According to revPBE, Cd1 Se4 Y2 (P-6m2) (at 1.5 GPa) has an enthalpy relative to the P3m1 phase of -52.35 meV/atom.